Computed values

crystal	system	method	remark	result
clean (0001) surface of cobalt	surface Co atom (bonded to 9 Co, and to Cl and Mo of the adsorbate; 0.2 Å above the adsorbate-free surface's top heavy atom) beside reacted MoOCl4 (split into Cl2MoO (on Co) and 2 × Cl (on Co)), at a coverage of 1.19/nm²	PBEsol ΔSCF on r²SCAN+rVV10 geometries	its lab check passed, but had no case like this; its calibration, in a metal, may not carry over; other products may be lower; about the mean of a spin-split line	binding energy Eb of the cobalt 2p3/2 level with respect to the Fermi energy after calibration to one experimental line 778.21 eV
clean (0001) surface of ruthenium	Co atom (bonded to 7 C, and to 2 Ru of the surface) of intact adsorbed CoCp(CO)2, at a coverage of 0.99/nm²	RPBE ΔSCF on r²SCAN+rVV10 geometries	its lab check passed, but had no case like this; its calibration, in a metal, may not carry over; at best metastable, as a reacted form is lower; less sure for a transition metal in a compound	binding energy Eb of the cobalt 2p3/2 level with respect to the Fermi energy after calibration to one experimental line 779.09 eV
pristine CoSi2(111) terminated by a complete Si–Co–Si triple layer	surface Co atom (bonded to 7 Si, and to S of the adsorbate; 0.3 Å below the adsorbate-free surface's top heavy atom) beside intact adsorbed MeSH, at a coverage of 0.91/nm²	RPBE ΔSCF on r²SCAN+rVV10 geometries	its lab check passed, but had no case like this; its calibration, in a metal, may not carry over	binding energy Eb of the cobalt 2p3/2 level with respect to the Fermi energy after calibration to one experimental line 778.45 eV
pristine RuAl (110) facet	Co atom (bonded to 6 C, and to 2 Al and 2 Ru of the surface) of intact adsorbed CoCp2, at a coverage of 1.00/nm²	RPBE ΔSCF on r²SCAN+rVV10 geometries	its lab check passed, but had no case like this; partly dissociated, with a bond stretched by over 18%; its calibration, in a metal, may not carry over; at best metastable, as a reacted form is lower; less sure for a transition metal in a compound	binding energy Eb of the cobalt 2p3/2 level with respect to the Fermi energy after calibration to one experimental line 778.63 eV
clean (111) surface of copper	Co atom (bonded to 7 C, and to Cu of the surface) of intact adsorbed CoCp(CO)2, at a coverage of 1.14/nm²	r²SCAN ΔSCF on r²SCAN+rVV10 geometries	its lab check passed, but had no case like this; its calibration, in a metal, may not carry over; less sure for a transition metal in a compound	binding energy Eb of the cobalt 2p3/2 level with respect to the Fermi energy after calibration to one experimental line 779.09 eV
clean (111) surface of iridium	Co atom (in C5H5Co; bonded to 5 C, and to 3 Ir of the surface) of reacted CoCp(CO)2 (split into C5H5Co (on Ir) and 2 × CO (on Ir)), at a coverage of 0.98/nm²	RPBE ΔSCF on r²SCAN+rVV10 geometries	its lab check passed, but had no case like this; its calibration, in a metal, may not carry over; other products may be lower; less sure for a transition metal in a compound	binding energy Eb of the cobalt 2p3/2 level with respect to the Fermi energy after calibration to one experimental line 778.44 eV
SiO2(101) (α-cristobalite, single SiOH: 4.9 nm⁻²)	Co atom (in a molecule with no bond to the surface; bonded to 7 C) of intact adsorbed CoCp(CO)2, at a coverage of 0.61/nm²	r²SCAN ΔSCF on r²SCAN+rVV10 geometries	its lab check passed, but had no case like this; its calibration, in a metal, may not carry over; less sure for a transition metal in a compound	Co 2p3/2 binding energy (referenced to the vacuum level of the adsorbate-free surface, calibrated to one measured line) 786.86 eV